- Ca2Pd4AgSb3 [P-4m2]: r2SCAN permittivity at 633 nm (ε1) -5.3, permittivity at 633 nm (ε2) 9.5
- La2Pt3Si5 [Ibam]: r2SCAN permittivity at 633 nm (ε1) 5.1, permittivity at 633 nm (ε2) 17
- Sn5Te6 [C2/m]: r²SCAN+rVV10 permittivity at 633 nm (ε1) -2.7, permittivity at 633 nm (ε2) 38
- ordered YSb0.8As0.2 [I4/mmm]: r²SCAN+rVV10 permittivity at 633 nm (ε1) 8.4, permittivity at 633 nm (ε2) 11
- Hf6PdTe2 [P-62m]: r2SCAN permittivity at 633 nm (ε1) -1.6, permittivity at 633 nm (ε2) 20
- Sc4Rh2Pt3 [C2/m]: r2SCAN permittivity at 633 nm (ε1) -0.26, permittivity at 633 nm (ε2) 17
- CaNi2Si3 [C2/m]: r2SCAN permittivity at 633 nm (ε1) 1.0, permittivity at 633 nm (ε2) 17
- MgAlSi [P4/nmm]: r2SCAN permittivity at 633 nm (ε1) -0.91, permittivity at 633 nm (ε2) 8.1